| compound | symmetry | case | method | remark | result |
|---|---|---|---|---|---|
| PbZnCu2S4 | I-4 | neutral Cu-site vacancy (V_Cu) (site 1 of 2), 32-atom cell, from the pure elements | PBEsol | - | E_form 1.15 eV |
| CoNiAl2 | P21 | - | LDA | - | near-Fermi-level density of states (DOS, window half-width ≈ 0.2 eV) 0.793 states/eV per atom |
| Rh3Si2 | P-3m1 | neutral Rh-site vacancy (V_Rh) (11-fold site), under -1% of biaxial strain in the (0001) plane, 30-atom cell | PBEsol | - | near-Fermi-level density of states (DOS, window half-width ≈ 0.4 eV) 0.268 states/eV per atom |
| SnNb2S | Imm2 | - | PBEsol | - | lattice parameter a 3.355 Å; cell parameter along the b axis 3.544 Å; unit-cell edge length c 12.09 Å; theoretical density 7.777 g cm⁻³; avg. NN distance rNN 2.559 Å; shortest interatomic distance d_min 2.454 Å |
| Co6MoTa | P4/mmm | Nb replacing Mo (Nb_Mo), 1 in 4 | PBE | - | lattice parameter a 3.614 Å; unit-cell edge length c 7.229 Å; ⟨dNN⟩ (dopant site, 12-fold coordination) 2.562 Å; per-atom volume change ΔV/V0 0.334 % |
| NiCoGeSi | Pmm2 | - | PBEsol | - | near-Fermi-level density of states (DOS, window half-width ≈ 0.2 eV) 0.520 states/eV per atom; mean magnitude of the group velocity on the Fermi surface 3.147 10⁵ m/s |
| Al3ScO6 | R3 | - | PBEsol | - | mean electronic dielectric constant ε∞ 3.754; polarization-averaged long-wavelength refractive index 1.938; signed birefringence (nε − nω) -0.042 |
| NiPdFeMn | Pmm2 | (1 1 0) facet, 4.3 Å film | PBEsol | - | magnetic moment per atom 2.05 μB/atom |
| TiSi | Cmmm | (0 1 0) facet, 16.8 Å film | PET-OMAD-S (machine-learned potential) | - | surface energy σ 1.27 J m⁻² |
| K4SeTe | R-3m | - | PBEsol | - | lattice parameter a 5.539 Å; unit-cell edge length c 27.12 Å |
| AlZnScO4 | R3m | neutral O-site vacancy (V_O) (next to 3 Sc and 1 Zn), under -3% of biaxial strain in the (0001) plane (on the ordered crystal's own axes), 28-atom cell, from the pure elements | PBEsol | - | E_form 5.54 eV |
| PtTe2 | P-3m1 | neutral Te vacancy, 27-atom cell, Te-rich | PBEsol | doubtful | E_form 2.04 eV |
| AlBSb2 | R3m | (11-20) facet, 4.0 Å film | WC | - | electron affinity (EA) 4.07 eV |
| Sb2S3 | - | Sn replacing Sb (Sn_Sb) (3-fold site) in a sheet, 1 in 12 | HSE06 | - | IP 6.18 eV |
| WRbKCl6 | F-43m | Mo replacing W (Mo_W), 1 in 4 | PBEsol | - | near-Fermi-level density of states (DOS, window half-width ≈ 0.4 eV) 0.800 states/eV per atom |
| ZnCd3SSe3 | R3m | neutral Se-site vacancy (V_Se), 32-atom cell, from the pure elements | PBE | - | E_form 2.50 eV |
| L21 Zn2AgAu | - | neutral Zn-site vacancy (V_Zn), 32-atom cell, from the pure elements | PET-OMat-S (machine-learned potential) | - | E_form 0.51 eV |
| In2PAs | P3m1 | - | PET-OMat-S (machine-learned potential) | - | heat of formation -0.22 eV per atom |
| Hf3SeS5 | P31m | - | revPBE | doubtful: it includes the strain energy of another functional's geometry | enthalpy of mixing ΔH_mix from the P-3m1 end members HfSe2 and HfS2 -0.528 meV atom⁻¹ |
| Al5P2As2Sb | Imm2 | (0 1 0) facet, 8.1 Å film | PBEsol | - | IP 4.94 eV |
| PtCu4Ca | P-6m2 | - | PET-OMAD-S (machine-learned potential) | - | heat of formation -0.29 eV per atom |
| Al2GaAs3 | P3m1 | neutral Ga-site vacancy (V_Ga), under +1% of biaxial strain in the (0001) plane ({111} on the underlying cubic axes), 54-atom cell | PBEsol | - | mean outward NN displacement Δr around the defect -0.167 Å; maximum host-atom displacement Δr_max 0.306 Å |
| delta-Ni3Nb | - | Mo replacing Nb (Mo_Nb), 1 in 8 | r2SCAN | doubtful: it includes the strain energy of another functional's geometry | substitutional energy 0.90 eV |
| zinc-blende BAs | - | (1 1 0) facet, 11.8 Å film | r2SCAN | - | IP 5.32 eV |